DFT results

Ca2GeO4 in P21/c (at 300 K) was studied in r2SCAN, where its median free path (heat carriers) equals 9.0 nm, its median speed (heat carriers) equals 3.0 km/s and its median lifetime (heat carriers) equals 2.4 ps. Within r2SCAN, triclinic Ca₂ZrTiGe₂O₁₀ in P-1 (temperature: 600 K) is found to have a median free path (heat carriers) of 2.8 nm, a median speed (heat carriers) of 3.1 km/s and a median lifetime (heat carriers) of 0.96 ps. Within r2SCAN, orthorhombic titanium monoboride in Pnma (temperature: 600 K) is found to have a median free path (heat carriers) of 95 nm, a median speed (heat carriers) of 5.8 km/s and a median lifetime (heat carriers) of 15 ps. rhombohedral NiTiF₆ in R-3 (temperature: 600 K) was studied in r2SCAN+U, where its median free path (heat carriers) equals 6.5 nm, its median speed (heat carriers) equals 2.9 km/s and its median lifetime (heat carriers) equals 2.1 ps. triclinic Ta₆S in P-1 (temperature: 300 K) was studied in r2SCAN, where its median free path (heat carriers) equals 60 nm, its median speed (heat carriers) equals 2.2 km/s and its median lifetime (heat carriers) equals 26 ps. Within r2SCAN, monoclinic Ag₂MgF₈ in P2₁/c (temperature: 600 K) is found to have a median free path (heat carriers) of 5.4 nm, a median speed (heat carriers) of 1.9 km/s and a median lifetime (heat carriers) of 2.6 ps. monoclinic monocalcium aluminate in P2₁/m (temperature: 300 K) was studied in r2SCAN, where its median free path (heat carriers) equals 41 nm, its median speed (heat carriers) equals 4.9 km/s and its median lifetime (heat carriers) equals 7.7 ps. Rb2CrF5 in Pnma (at 300 K) was studied in r2SCAN+U, where its median free path (heat carriers) equals 6.1 nm, its median speed (heat carriers) equals 2.0 km/s and its median lifetime (heat carriers) equals 3.0 ps. Within r2SCAN, monoclinic lanthanum yttrium sulfide in P2₁/m (temperature: 300 K) is found to have a median free path (heat carriers) of 21 nm, a median speed (heat carriers) of 2.3 km/s and a median lifetime (heat carriers) of 8.0 ps. Within r2SCAN+U, monoclinic Sr₂MnWO₆ in P2₁/c (temperature: 300 K) is found to have a median free path (heat carriers) of 22 nm, a median speed (heat carriers) of 2.8 km/s and a median lifetime (heat carriers) of 8.0 ps. Within r2SCAN, rhombohedral KLuO₂ in R-3m (temperature: 300 K) is found to have a median free path (heat carriers) of 35 nm, a median speed (heat carriers) of 2.9 km/s and a median lifetime (heat carriers) of 10 ps. Within r2SCAN, tetragonal CdZnS₂ in I-42d (temperature: 300 K) is found to have a median free path (heat carriers) of 190 nm, a median speed (heat carriers) of 2.3 km/s and a median lifetime (heat carriers) of 78 ps. monoclinic FeAsP in P2₁/c (temperature: 600 K) was studied in r2SCAN, where its median free path (heat carriers) equals 38 nm, its median speed (heat carriers) equals 3.9 km/s and its median lifetime (heat carriers) equals 9.0 ps. Within r2SCAN+rVV10, tetragonal MgAl₂Te₄ in I-42m (temperature: 300 K) is found to have a median free path (heat carriers) of 50 nm, a median speed (heat carriers) of 1.7 km/s and a median lifetime (heat carriers) of 25 ps. LaSeCl in Pnma (at 300 K) was studied in r2SCAN+rVV10, where its median free path (heat carriers) equals 15 nm, its median speed (heat carriers) equals 2.2 km/s and its median lifetime (heat carriers) equals 6.5 ps. ZrVO4 in C2/m (at 300 K) was studied in r2SCAN+U, where its median free path (heat carriers) equals 34 nm, its median speed (heat carriers) equals 3.2 km/s and its median lifetime (heat carriers) equals 8.3 ps. Within r2SCAN, trigonal SrGaGeH in P3m1 (temperature: 300 K) is found to have a median free path (heat carriers) of 30 nm, a median speed (heat carriers) of 2.3 km/s and a median lifetime (heat carriers) of 12 ps. orthorhombic hafnium oxide in Pmn2₁ (temperature: 300 K) was studied in r2SCAN, where its median free path (heat carriers) equals 52 nm, its median speed (heat carriers) equals 3.3 km/s and its median lifetime (heat carriers) equals 14 ps. Within r2SCAN, BaPtF in R-3m (at 600 K) is found to have a median free path (heat carriers) of 17 nm, a median speed (heat carriers) of 1.8 km/s and a median lifetime (heat carriers) of 10 ps. monoclinic MnGa₄O₈ in C2/m (temperature: 300 K) was studied in r2SCAN+U, where its median free path (heat carriers) equals 68 nm, its median speed (heat carriers) equals 3.7 km/s and its median lifetime (heat carriers) equals 17 ps. vacancy-ordered double perovskite Cs2SnCl6 in Fm-3m (at 300 K) was studied in r2SCAN+rVV10, where its median free path (heat carriers) equals 11 nm, its median speed (heat carriers) equals 1.4 km/s and its median lifetime (heat carriers) equals 6.4 ps. Within r2SCAN, tetragonal Be₂SeS in P-4m2 (temperature: 300 K) is found to have a median free path (heat carriers) of 210 nm, a median speed (heat carriers) of 3.7 km/s and a median lifetime (heat carriers) of 56 ps. Within r2SCAN, rhombohedral Lu₃ScO₆ in R-3 (temperature: 300 K) is found to have a median free path (heat carriers) of 140 nm, a median speed (heat carriers) of 2.9 km/s and a median lifetime (heat carriers) of 43 ps. Within r2SCAN, B2 iron monosilicide (temperature: 600 K) is found to have a median free path (heat carriers) of 11 nm, a median speed (heat carriers) of 3.8 km/s and a median lifetime (heat carriers) of 2.8 ps. monoclinic PrSbO₄ in P2₁/c (temperature: 600 K) was studied in r2SCAN, where its median free path (heat carriers) equals 9.8 nm, its median speed (heat carriers) equals 2.9 km/s and its median lifetime (heat carriers) equals 3.2 ps. Within r2SCAN, LuScO3 in P63cm (at 600 K) is found to have a median free path (heat carriers) of 27 nm, a median speed (heat carriers) of 3.0 km/s and a median lifetime (heat carriers) of 9.5 ps. thiospinel Co₂FeS₄ (temperature: 300 K) was studied in r2SCAN, where its median free path (heat carriers) equals 74 nm, its median speed (heat carriers) equals 3.2 km/s and its median lifetime (heat carriers) equals 21 ps. triclinic Ba₂Fe(BO₃)₂ in P-1 (temperature: 600 K) was studied in r2SCAN+U, where its median free path (heat carriers) equals 3.7 nm, its median speed (heat carriers) equals 2.2 km/s and its median lifetime (heat carriers) equals 1.7 ps. Within r2SCAN, tetragonal ZnBeSe₂ in P-4m2 (temperature: 300 K) is found to have a median free path (heat carriers) of 110 nm, a median speed (heat carriers) of 2.4 km/s and a median lifetime (heat carriers) of 41 ps. Within r2SCAN, half-Heusler TiRhBi (temperature: 300 K) is found to have a median free path (heat carriers) of 84 nm, a median speed (heat carriers) of 2.1 km/s and a median lifetime (heat carriers) of 36 ps. beta-lithium arsenate (temperature: 600 K) was studied in r2SCAN, where its median free path (heat carriers) equals 19 nm, its median speed (heat carriers) equals 3.3 km/s and its median lifetime (heat carriers) equals 5.6 ps. half-Heusler TbNiSb (temperature: 300 K) was studied in r2SCAN, where its median free path (heat carriers) equals 29 nm, its median speed (heat carriers) equals 2.4 km/s and its median lifetime (heat carriers) equals 12 ps.